Computed values

At the r²SCAN level, the Cu-C pair (Cu on Ru's site and interstitial C) in RuAl [Pm-3m] (CsCl type structure, 108-site supercell, 4.70 Å apart, sharing 1 host neighbour, C beside 2 Al and 4 Ru) shows a shortest C-Al distance of 1.93 Å.